DFT results

The (10-10) surface of CaZnGe (P-62m) (6.0 Å film) was studied in DFT-r2SCAN, where its calculated band gap equals 0.0 eV.

Within HSE06@PBE, a 2D slab of Al6SeTe5 is found to have a calculated band gap of 2.5 eV.

Within DFT-r2SCAN, a (110)-oriented As3Y2Zr surface (I4/mmm) (thickness t = 11.2 Å) is found to have a calculated band gap of 0.0 eV.

a (11-20)-oriented BiF6Rb surface (R-3) (thickness t = 3.9 Å) was studied in DFT-HSE06, where its calculated band gap equals 5.7 eV.